Ge (Fd-3m) doped with 0.781 at.% substitutional V (3.4×10²⁰ cm⁻³), neutral dopants in a periodic supercell, undoped r2SCAN lattice parameters, without SOC, CBM taken at L
functional: DFT-r2SCAN
remark: the same calculation in HSE06 missed its lab check
rise of the absorption edge (undoped host with as many holes in rigid bands): 0.421 eV
optical effective mass (undoped host with as many holes in rigid bands): 0.267 m_e
unscreened plasma energy (undoped host with as many holes in rigid bands): 1.33 eV